Simulation summary

formula, system, functional, remark, closest bonding distance of adsorbate F to surface Hf [angstrom], closest bonding distance of adsorbate B to surface F [angstrom], maximum change in B–F bond length upon adsorption [angstrom]
"BF3 adsorbed on fluorinated monoclinic HfO2(-111), with 18.3 F per nm²", "coverage 0.76 per nm², intact", r2SCAN+rVV10, "the surface is metastable, as it has a lower form; a bond of the surface opens", 2.20, 1.57, 0.156